Calculated properties

Within TASK, defect complex of W_In and H near the interface of amorphous HfO2 on amorphous In3GaZn2O8 (6.6 Å into the a-In3GaZn2O8 from interface 1) (remark: one site in one model; the glass itself may hold the carrier; the same calculation in HSE06 missed its lab check) is found to have an Et − Ev (+4/+3), a-In3GaZn2O8 of 1.86 eV.

Within r²SCAN-D4/SMD//B3LYP-D4, the aqueous cleavage of the Si-Si bond of SiH-Si under the dimer of a nine-atom cage cut from Si(100) and capped with H (a cluster model of silicon) by water (extra explicit H2O: 3, medium: pure water, mechanism: direct with no adduct) (remark: this method missed its lab check) is found to have a ΔG of the reactant complex vs. separated reactants (25 °C) of 22.6 kJ/mol, a Gibbs energy of the first transition state relative to the separated reactants (Si-O forms, Si-Si breaks and 2 H transfers, 25 °C) of 124.1 kJ/mol, a G(intermediate) − G(separated reactants) at 25 °C (bond broken, new group on the center) of 100.3 kJ/mol, a free energy of the second transition state (2 hydrogen transfers) with respect to the isolated reactants at 25 °C of 90.2 kJ/mol and a free energy of the product complex with respect to the isolated reactants at 25 °C of -29.4 kJ/mol.

Within a collision-limit estimate on ωB97M-V//PBE0-D3(BJ), the gas-phase reaction Hf(nPr)(OMe)3 → Hf(OMe)3 + nPr (remark: not checked against measurements) is found to have a log10(k∞,max/s⁻¹) at 200 °C of -12.3, a log10(k∞,max/s⁻¹) at 300 °C of -6.4 and a log10(k∞,max/s⁻¹) at 400 °C of -2.2.

Slip by 1/6[11-2] on (111) in AlSb (space group F-43m) (in the glide set, with 10×10²⁰ free holes per cm³) was studied in r²SCAN (remark: not checked against measurements), where its unstable stacking energy, atoms relaxed only perpendicular to the fault plane equals 845 mJ/m², its position of the unstable stacking fault as a fraction of the slip vector (normal relaxation only) equals 0.5, its τ_max (relaxed only along the normal) equals 10.86 GPa and its GSFE at full slip (normal relaxation only) equals 23.9 mJ/m².

the Xe + Re system (two neutral atoms in free space) (energy: CM frame, scattering: classical, potential: repulsive part, state: lowest found) was studied in scalar-relativistic MP2 (remark: not checked against measurements), where its momentum-transfer cross section at 100 eV equals 5.96 Å², its momentum-transfer cross section at 300 eV equals 3.85 Å², its momentum-transfer cross section at 1000 eV equals 2.19 Å² and its momentum-transfer cross section at 3000 eV equals 1.23 Å².

Substitutional Au (AuGe) in diamond-cubic germanium (total magnetization (μB): 1 for q = 0, 0 for q = -1) was studied in DD-r²SCAN (remark: the spin is unsure; such barriers missed their lab check, and real ones can be far lower), where its non-radiative electron-capture barrier by Marcus theory, starting from charge state 0 equals 1.00 eV and its ΔEb for h⁺ capture (Marcus), initial charge state -1 equals 0.22 eV.

Within HSE06, Sc/Nb co-substituted Pca2₁ ZrO2 (Sc on 12.5% of cation sites, Nb on 12.5% of cation sites) (fully relaxed, one Zr24Sc4Nb4O64 special quasirandom structure (SQS), single-domain, x_1 along the long axis and x_3 along P, with P referenced to fluorite) (remark: not checked against measurements) is found to have a C11 of 289 GPa, a C22 of 381 GPa, a C33 of 379 GPa, a C23 of 118 GPa, a C13 of 71 GPa and a C12 of 103 GPa.

Within HSE06 (relaxed in HSE06), interstitial molecular N2 in amorphous In-Ga-Zn-O with In:Ga:Zn of 2:1:2 (cavity-adjacent position occupied in the 0 charge state by molecular N2, with a 2.34 Å Zn–N bond and the second N uncoordinated by metal, εF at the CBM, chemical potential taken from N2 gas) (remark: a learned potential made the glass; not checked against measurements; without dispersion; one site in one model) is found to have a defect formation energy, q = 0 of 1.68 eV.

Within r²SCAN+rVV10, NbCl5 adsorbed on Si0.5Ge0.5(100)-(2×1), with one H on each dimer atom (coverage 0.82 per nm², intact) (remark: not checked against measurements; one random arrangement of the alloy) is found to have an adsorption energy (negative if bound) of -0.78 eV.

Within r²SCAN with semicore states, an O atom (bonded to 1 In, 1 Ga and 2 Zn at 1.86 to 2.42 Å) in amorphous In-Ga-Zn oxide (In:Ga:Zn = 3:1:2) (defect-free, quenched sample 5) (remark: such values missed their lab check; a learned potential made the glass) is found to have a NQCC C_Q for ¹⁷O of 3.73 MHz.

Within scalar-relativistic r²SCAN, the free, non-ionized tellurium atom (most stable state found in spin-polarized calculations) is found to have a net number of unpaired spins of 2 and a highest occupied orbital energy of -5.50 eV.

the dissociation of an isolated InH2Cl molecule into InH2 and Cl⁻ upon capture of a free electron was studied in B2GP-PLYP-D3(BJ)//ωB97X-D3(BJ) (remark: not checked against measurements), where its 0 K thermochemical threshold energy equals 0.66 eV.